1. amorphous HfO₂ with 6.7 OH/nm², reaction O-H* + HfCl4 → O-HfCl3* + HCl at a full inhibitor layer of ethanethiol (bound by EtSH + OH* → C2H5S* + H2O; 3.3 per nm²), less one molecule per cell,, lateral cell area 1.19 nm², under 10 Pa of gas: transition-state theory on HSE06-D3(BJ)//r2SCAN+rVV10 (remark: not checked against measurements; one patch of a glass that a learned potential made; with estimated vibrations) log10[k(250 °C)/s⁻¹] for the adsorbed precursor state reacting -2.6
2. amorphous Al₂O₃ with 7.2 OH/nm², reaction Hacac → acac* + H* (by O-H scission; Hacac = acetylacetone (enol)), lateral cell area 1.11 nm², under 10 Pa of gas: transition-state theory on rev-vdW-DF2//r2SCAN+rVV10 (remark: this method missed its lab check on sticking probabilities; a lower path may exist; one patch of a glass that a learned potential made; the slab has a lower form; with estimated vibrations) log10[k(250 °C)/s⁻¹] for the adsorbed precursor state reacting 4.1